First-principles data

- orthorhombic AlMoWTa in Pmmm, No. 47: r2SCAN meta-GGA K_0 229 GPa
- trigonal Nb2Sc4C5 in P-3m1, No. 164: r2SCAN meta-GGA K_0 156 GPa
- Al2Te3 in Cc: r2SCAN meta-GGA ΔH_f -0.5 eV per atom; vs measured: Al2Te3 (phase not stated): formation enthalpy = -78 kcal/mol (298 K, combustion microbomb calorimetry)
- triclinic YBiSc2B4O12 in P-1, No. 2: r2SCAN meta-GGA K_0 156 GPa
- BiAsSe in Pnma: r2SCAN+rVV10 net magnetic moment μ 0.0 Bohr magnetons per atom
- monoclinic Sc6Se5S in C2/m, No. 12: r2SCAN meta-GGA ΔH_f -1.9 eV per atom
- rhombohedral TiTaP3O12 in R3c, No. 161: r2SCANh ΔH_f -2.8 eV per atom
- tetragonal CdLa2BaSe5 in I4/mcm, No. 140: r2SCAN+rVV10 K_0 51 GPa
- monoclinic SnHgAg2TeS3 (0 1 0) in Cm, No. 8: r2SCAN meta-GGA (remark: on (010), next to Hg and S) r2SCAN activation energy for H2 dissociation from the gas phase 0.84 eV, DFT-r2SCAN transition-state energy for bond cleavage in H2 0.84 eV
- orthorhombic calcium orthoplumbate in Pbam, No. 55: r2SCAN meta-GGA theoretical density 6.04 g cm⁻³, E_compound − E_competing phases -41 meV atom⁻¹, atomization energy per atom 4.97 eV per atom
- tetragonal Ti2SrBa2O7 (0 0 1) in P4/nmm, No. 129: HSE06, with the vacuum from r2SCAN HSE06 electron affinity 0.54 eV, HSE06 ionization potential of the most stable surface 3.90 eV
- orthorhombic Al7As5S3 (0 1 0) in Pmc21, No. 26: r2SCAN+rVV10 valence band maximum below the vacuum level 6.1 eV
- tetragonal CuBiPbO2S in P4/nmm, No. 129: HSE06 hybrid DFT calculated E_g 1.3 eV
- ZnNi12O6(OH)8F6 in C2/m: r2SCAN+U ΔH_f -1.5 eV per atom
- orthorhombic MgCuAsO4 (0 1 0) in Cmcm, No. 63: r2SCAN meta-GGA specific surface energy 0.7 J/m²
- PbAl2O4 in Ama2: HSE06 hybrid DFT calculated E_g^dir 5.26 eV, calculated band gap with SOC 5.00 eV